DFT results

We ran r2SCAN+rVV10 on the band of the O-H stretch of weakly hydrogen-bonded OH bonded to Si (the lower in wavenumber of 2 such; 2 modes per cell) at the reacting site before the step O-H* + HfCl4 → O-HfCl3* + HCl on hydroxylated (101) face of α-cristobalite SiO₂ with 4.9 OH nm⁻² present as single silanols (cell area 1.6 nm²) (remark: such values missed their lab check in r2SCAN+rVV10) and found that its intensity-weighted harmonic frequency ΣI_iω_i/ΣI_i is 3696 1/cm and its harmonic vibrational frequency upon H-to-D isotopic substitution is 2692 1/cm.